Computed values

Calculations on tetragonal gallium tin telluride Ga2SnTe (I-42d, #122) with HSEsol yield an E_form of -0.18 eV atom⁻¹.
With r2SCAN, we obtain for the tetragonal Os-Ga compound OsGa3(001) surface (P42/mnm, #136) (remark: may be polar) a surface energy of 1.64 J m⁻².
Calculations on GaSbS4 (P2/m) with vdW-DF3-opt2 yield a magnetic moment of 0.00 μB per atom.
With r2SCAN, we obtain for the tetragonal silver indium aluminum selenide Ag2InAlSe4(102) surface (I-4, #82) a surface energy of 0.42 J m⁻².